{"formula": "fluorinated (-111) surface of monoclinic HfO2 with 18.3 F atoms per nm²", "case": "Hf atom (bonded to 3 N and 5 C, and to F of the surface) of intact adsorbed HfCp(NMe2)3, adsorbed at a surface density of 0.76 × 10¹⁴ per cm²", "xc": "PBEsol ΔSCF on r2SCAN+rVV10 geometries", "remark": "its lab check passed, but had no case like this; the surface is metastable, as it has a lower form; a bond of the surface opens; less sure for a transition metal in a compound", "binding energy offset of the hafnium 4f7/2 photoemission peak from the substrate's own peak [eV]": -1.14}